| Compound | Symmetry | Method | Absolute value of the nuclear quadrupole coupling constant of hydrogen [MHz] | Highest nuclear quadrupole resonance frequency of hydrogen [MHz] |
|---|---|---|---|---|
| NiThSiH | #156 | r2SCAN meta-GGA | 0.013 | 0.009 |